Simulation summary

Calculations on orthorhombic VTiGe₂ (Immm, orthorhombic) with DFT (PBE) yield an electronic density of states near the Fermi level (within about 0.2 eV) of 0.614 states/eV per atom and an average vF of 3.917 10⁵ m/s. Calculations on a (010)-oriented surface of orthorhombic titanium monosilicide (Cmmm, orthorhombic) (8.2 Å thick layer) with r2SCAN meta-GGA yield an electronic density of states near the Fermi level (within about 0.2 eV) of 0.749 states/eV per atom. With DFT-LDA, we obtain for the (001) surface of Ni3Bi4 (C2/m) (11.1 Å film) an electronic density of states near the Fermi level (within about 0.2 eV) of 0.591 states/eV per atom. Calculations on a (010)-oriented surface of orthorhombic VCoSi (Pnma, orthorhombic) (5.3 Å thick layer) with DFT (PBE) yield an electronic density of states near the Fermi level (within about 0.2 eV) of 1.473 states/eV per atom. With DFT (PBE), we obtain for GaAlNAs (P3m1) an electronic density of states near the Fermi level (within about 0.2 eV) of 0.105 states/eV per atom. Calculations on a (010)-oriented surface of orthorhombic CoCuSi₂ (Pmc2₁, orthorhombic) (11.3 Å thick layer) with r2SCAN meta-GGA yield an electronic density of states near the Fermi level (within about 0.2 eV) of 0.460 states/eV per atom. Calculations on a (100)-oriented surface of orthorhombic TiMoN (Imma, orthorhombic) (4.1 Å thick layer) with optB88-vdW yield an electronic density of states near the Fermi level (within about 0.2 eV) of 0.958 states/eV per atom. Calculations on NbCrGe (P-62m) with r2SCAN meta-GGA yield an electronic density of states near the Fermi level (within about 0.2 eV) of 0.540 states/eV per atom. With r2SCAN meta-GGA, we obtain for a (010)-oriented surface of orthorhombic Ta₂NbP₃ (Amm2, orthorhombic) (4.9 Å thick layer) (remark: doubtful: the cell's symmetry or starting geometry may have kept it from a lower structure) an electronic density of states near the Fermi level (within about 0.2 eV) of 0.673 states/eV per atom. Calculations on the (111) surface of Rh (Fm-3m) (4.4 Å film) with DFT (PBEsol) (remark: doubtful) yield an electronic density of states near the Fermi level (within about 0.2 eV) of 1.861 states/eV per atom. With DFT (PBE), we obtain for a (112̄0)-oriented surface of trigonal SrGa₂H₂ (P3̄m1, trigonal) (6.7 Å thick layer) (remark: doubtful) an electronic density of states near the Fermi level (within about 0.2 eV) of 0.491 states/eV per atom. With r2SCAN meta-GGA, we obtain for a (100)-oriented surface of CrB-type calcium monosilicide (9.0 Å thick layer) an electronic density of states near the Fermi level (within about 0.2 eV) of 0.483 states/eV per atom.